Simulation summary

DFT (PBE) run on MoW3S2Se6 [P3m1], neutral Se vacancy (V(Se)) (site 3 of 6), relative to the pure elements, supercell of 36 atoms (remark: doubtful: it includes the strain energy of another functional's geometry) finished: ΔE_f = 2.44 eV
rev-vdW-DF2 run on PtSeTe [P3m1], neutral Se vacancy, 27-atom cell, from the pure elements finished: ΔE_f = 1.89 eV
WC run on GeSi5N8 [Pm], neutral Si interstitial (Si(i)), relative to the pure elements, supercell of 28 atoms (remark: doubtful: it includes the strain energy of another functional's geometry) finished: ΔE_f = 4.52 eV
DFT-LDA run on WMoSe4 [P-6m2], neutral Se vacancy (next to 3 Mo), 24-atom cell, from the pure elements (remark: doubtful: it includes the strain energy of another functional's geometry) finished: ΔE_f = 3.49 eV
DFT (PBE) run on cubic RbCdF3 [Pm-3m], neutral Cd vacancy, 40-atom cell, from the pure elements (remark: doubtful) finished: ΔE_f = 6.45 eV
rev-vdW-DF2 run on Al6Cu3Pt [P3m1], neutral Cu vacancy (V(Cu)) (site 2 of 3), relative to the pure elements, supercell of 30 atoms (remark: doubtful: it includes the strain energy of another functional's geometry) finished: ΔE_f = 0.24 eV
rVV10 run on GeBiSbTe4 [C2/m], neutral Ge vacancy (V(Ge)) (site 2 of 2), relative to the pure elements, supercell of 42 atoms finished: ΔE_f = 1.11 eV
SevenNet-l3i5 (machine-learned potential) run on HfNBr, neutral Br vacancy (V(Br)) in a sheet, relative to the pure elements, supercell of 24 atoms finished: ΔE_f = 2.70 eV